{"formula": "PbCuY", "sg": "P63/mmc", "xc": "HSE06", "D(E) averaged from about 0.2 eV below to about 0.2 eV above E_F [states/eV per atom]": 0.205}
{"formula": "Nb4Co3", "sg": "P6/mmm", "xc": "WC", "D(E) averaged from about 0.2 eV below to about 0.2 eV above E_F [states/eV per atom]": 0.976}
{"formula": "C15 Bi2Rb", "xc": "PBEsol", "remark": "doubtful: the k-mesh, or the interpolation on it, may be too coarse", "D(E) averaged from about 0.2 eV below to about 0.2 eV above E_F [states/eV per atom]": 0.308}
{"formula": "Sn2HgLu", "sg": "P4/nmm", "xc": "r2SCAN-L", "D(E) averaged from about 0.2 eV below to about 0.2 eV above E_F [states/eV per atom]": 0.457}